Simulation summary

formula & system & functional & remark & ¹⁷O C_Q [MHz] \\
\hline
low-density amorphous structure of InGaZnO$_{4}$ at 5.24 grams per cubic centimetre & O atom (bonded to 1 In, 1 Ga and 1 Zn; 3.13 Å from the defect) at an O vacancy holding two H (charge +2; as one H on metal and a hydroxyl; the missing O was bonded to 2 In and 2 Zn; nearest metals Zn at 1.9 Å, Zn at 2.0 Å, In at 2.3 Å, In at 2.7 Å and Ga at 3.5 Å) & LAK on r2SCAN geometries & such values missed their lab check; a learned potential made the glass & 5.41 \\